Simulation summary

[r²SCAN+rVV10 shifted to the HSE06 gap] KIn2NpCl6 [R3]: n∞ = 1.82, ion-clamped dielectric constant = 3.31, refractive index at 589 nm = 1.86, Δn (long-wavelength limit) = 0.008, birefringence at 589 nm = 0.013, V-number = 27
[r²SCAN+U shifted to the HSE06 gap] MnP2O7 [P-1]: n∞ = 1.88, ion-clamped dielectric constant = 3.54, refractive index at 589 nm = 1.95, Δn (long-wavelength limit) = 0.079, birefringence at 589 nm = 0.098, V-number = 15
[r²SCAN shifted to the HSE06 gap + spin-orbit coupling] Fr2TlZrOF5 [I4mm]: n∞ = 1.70, ion-clamped dielectric constant = 2.90, refractive index at 589 nm = 1.73, Δn (long-wavelength limit) = 0.104, birefringence at 589 nm = 0.116, V-number = 38
[r²SCAN shifted to the HSE06 gap] Sr2TaO3N [Immm]: n∞ = 2.22, ion-clamped dielectric constant = 4.92, refractive index at 589 nm = 2.33, Δn (long-wavelength limit) = 0.345, birefringence at 589 nm = 0.576, direct absorption onset at α = 1 μm⁻¹ = 1.87 eV